GGA-PBEsol predicts that the band of the bend of CH bonded to two C and Hf (mixed with the C-C stretch of CH bonded to two C and Hf; the 3rd highest in wavenumber of 6 such; 4 modes per cell) at the reacting site after the step O-H* + HfCp2Me2 → O-Hf(C5H5)2Me* + CH4 on hydroxylated (101) face of α-cristobalite SiO<sub>2</sub> with 4.9 OH nm⁻² present as single silanols (cell area 1.6 nm²) (remark: not checked against measurements; the product may have lower forms; rough, from few k-points) has an I<sub>IR</sub> per cell (in-plane, x + y) of 11 km/mol.